* TiAl2Cu2 (space group R-3m): MACE-MPA-0 (machine-learned potential) (remark: doubtful: the cell and its end members may not have kept one structure) energy of mixing from TiCu4 and TiAl4 in the I4/m structure -13.53 meV/atom